PBEsol ΔSCF on r2SCAN+rVV10 geometries predicts that a C atom (in a molecule with no bond to the surface; bonded to 2 C and S) of intact adsorbed PhSH on amorphous SiO<sub>2</sub> surface with Si-CH<sub>3</sub> species at an areal density of 4.1 nm⁻² (at a coverage of 0.69/nm²) (remark: not checked against measurements; one small patch, and a learned potential made the glass) has a core-level C 1s binding-energy shift (relative to C bonded to 2 C and S in gaseous PhSH) of -1.09 eV. RPBE ΔSCF on r2SCAN+rVV10 geometries predicts that a C atom (bonded to 3 F and C; one of 2 alike) of intact adsorbed hexafluoroacetylacetone (enol) on Ru(0001) surface with a 1/4 ML p(2×2) oxygen adlayer in hcp hollow sites (at a coverage of 0.99/nm²) (remark: not checked against measurements) has a core-level C 1s binding-energy shift (relative to C bonded to 3 F and C in gaseous Hhfac, 1.32, 1.34, 1.35 and 1.54 Å from its heavy neighbours, after adding the adsorbate-free surface's work function) of -2.30 eV. HSE06 ΔSCF on r2SCAN+rVV10 geometries predicts that a C atom (bonded to 2 H, N and C; one of 4 alike) of intact adsorbed SiH2(NEt2)2 on bare α-Al2O3(0001) (coverage 0.73 per nm²) (remark: not checked against measurements; partly dissociated, with a bond stretched by over 18%) has a core-level C 1s binding-energy shift (relative to C bonded to 2 H, N and C in gaseous SiH2(NEt2)2) of -0.58 eV. RPBE ΔSCF on r2SCAN+rVV10 geometries gives a C atom (in C5HF6O2; bonded to H and 2 C) of reacted hexafluoroacetylacetone (enol) (split into C5HF6O2 (on Mo) and H (on O)) on Mo(110) slab with a p(2×1) array of O adatoms in threefold-coordinated hollows (½ monolayer) (at a coverage of 0.89/nm²) (remark: not checked against measurements; other products may be lower) a core-level C 1s binding-energy shift (relative to C bonded to H and 2 C in gaseous Hhfac, after adding the adsorbate-free surface's work function) of -2.54 eV. PBEsol ΔSCF on r2SCAN+rVV10 geometries gives a C atom (bonded to 3 H and Si; one of 3 alike) of intact adsorbed SiHMe3 on 0.25 ML O(fcc)/Ir(111)-(2×2) (at a coverage of 0.98/nm²) (remark: not checked against measurements; at best metastable, as a reacted form is lower) a core-level C 1s binding-energy shift (relative to C bonded to 3 H and Si in gaseous SiHMe3, after adding the adsorbate-free surface's work function) of -0.43 eV. HSE06 ΔSCF on r2SCAN+rVV10 geometries predicts that a C atom (bonded to 3 H and N; one of 2 alike) of intact adsorbed HNMe2 on amorphous HfO<sub>2</sub> surface at a coverage of 6.7 OH per nm² (at a coverage of 0.84/nm²) (remark: not checked against measurements; one small patch, and a learned potential made the glass) has a core-level C 1s binding-energy shift (relative to C bonded to 3 H and N in gaseous HNMe2) of -0.60 eV.